First-principles data

* diamond cubic Si, nearest-neighbor B_Si–Fe_i pair, charge +1, spin 2, about Cs symmetry, nucleus: Si with 1 B at 2.17 Å, 3 Si at 2.37 to 2.47 Å and 1 Fe at 2.54 Å, 2.54 Å from the atom with the most spin, mean of 2 alike: r2SCAN on HSE06 geometries net spin on the atom (in its Voronoi cell) 0.038 electrons